r2SCAN run on Si dangling bond (backed by two C and one N) with added H near the interface of nitrided SiO2 on 4H-SiC(11-20), interface 2, depth 0.7 Å on the 4H-SiC side (remark: one site in one model; shallow levels aren't counted; a lower structure may be missing) finished: stable charge across the gap of 4H-SiC = 0.00 e